- α-cristobalite SiO2(101) with 4.9 single silanols per nm², band of the O-H stretch of weakly hydrogen-bonded OH bonded to Si (one mode per cell) at the reacting site before the step O-HfCl3* + H → O-HfCl2* + HCl (earlier: HfCl4 binds at O-H and loses Cl as HCl), 1.6 nm² cell: rev-vdW-DF2 (remark: such values missed their lab check in r2SCAN+rVV10) harmonic frequency 3648 cm^-1